Simulation summary

r²SCAN gives tetragonal AuPd14Nb in P4/mmm, no. 123 a free-carrier plasma energy without interband screening of 4.07 eV, a minimum unscreened plasma energy over polarizations of 3.49 eV, a lowest bulk plasmon energy of 8.15 eV, a quasi-static Q_LSPR (−ε1/ε2) at 633 nm of 0.56, a solar absorptance of an opaque sample of 29 % and a luminous transmittance T_lum for a 10 nm thin film of 19 %.
r²SCAN+rVV10 gives Y5Bi4S in I4/m a maximum ρλ over the transport axes of 37.9 ×10⁻¹⁶ Ω m².
r²SCAN+rVV10 gives triclinic C17H14N2O4 in P-1, no. 2 a H–O nearest-neighbor distance of 1.01 Å, a C–H nearest-neighbor distance of 1.08 Å, a C–O nearest-neighbor distance of 1.23 Å, an O–N nearest-neighbor distance of 1.30 Å, a C–N nearest-neighbor distance of 1.33 Å and a distance between nearest carbon atoms of 1.37 Å.
HSE predicts that monoclinic IrK3Cs2O6 in C2/m, no. 12 has a calculated smallest direct gap of 1.34 eV.
r²SCAN predicts that monoclinic MoPdSr2O6 in C2/m, no. 12 has a formation energy per atom of -2.32 eV/atom.
r²SCAN gives Ni6CuGa5 in Cmmm a real part of the relative permittivity at 633 nm of -2.7 and an imaginary part of the relative permittivity at 633 nm of 11.
r²SCAN predicts that tetragonal CuRh4Ni4 in I4/mmm, no. 139 has a total magnetic moment per atom of 0.79 μB/atom.
r²SCAN+rVV10 predicts that Cs3Dy3ZrS8 in R-3m has a number of 5p electrons per cesium atom in filled states of 6.0, an occupied Cs 5p band centre relative to the VBM of -7.92 eV, a number of 5d electrons per dysprosium atom in filled states of 1.8, a number of 4d electrons per zirconium atom in filled states of 2.5, a number of 3p electrons per sulfur atom in filled states of 4.9 and an occupied S 3p band centre relative to the VBM of -1.59 eV.
r²SCAN+rVV10 gives orthorhombic C12H12NaO12Yb in C222_1, no. 20 a pressure coefficient of the band gap dE_g/dP of 50.8 meV/GPa, a calculated volume deformation potential of the band gap aV of -1.95 eV, a calculated direct-gap volume deformation potential aV of -1.95 eV and a bulk modulus of 38.4 GPa.
r²SCAN+rVV10 predicts that tetragonal LaFrTe4 in P4/nbm, no. 125 has a Bader partial charge averaged over Fr sites of 0.78 e, a Bader partial charge averaged over La sites of 1.70 e and a Bader partial charge averaged over Te sites of -0.62 e.
HSE predicts that Zn3B7O13Cl in F-43c has a calculated smallest direct gap of 6.85 eV and a calculated electronic band gap Eg with SOC included of 6.82 eV.
r²SCAN gives monoclinic W2Ba2N5 in C2/m, no. 12 a number of 5p electrons per barium atom in filled states of 5.9, a centroid of the occupied Ba 5p PDOS (EF = 0) of -14.22 eV, a number of 5d electrons per tungsten atom in filled states of 3.7, a centroid of the occupied W 5d PDOS (EF = 0) of -5.47 eV, a number of 2p electrons per nitrogen atom in filled states of 4.2 and a centroid of the occupied N 2p PDOS (EF = 0) of -4.60 eV.